Calculated properties

## AgBiGe$_3$Te$_5$ in R3m, temperature: 600
PET-OMat, anharmonic (SCPH), on a structure that the potential relaxed and DFT didn't results
lowest static frequency in the superlattice at 600 K by SCPH in a learned potential: -7 cm⁻¹
static frequency of the softest mode that doubles the cell at 600 K by SCPH in a learned potential: -7 cm⁻¹
static frequency of the lowest optical mode at Γ at 600 K by SCPH in a learned potential: 23 cm⁻¹
static frequency of the lowest optical mode at Γ, if it's polar, at 600 K by SCPH in a learned potential: 23 cm⁻¹
anharmonicity σ at 600 K by SCPH in a learned potential: 0.55
volume at 600 K by SCPH in a learned potential: 29.80 Å³ per atom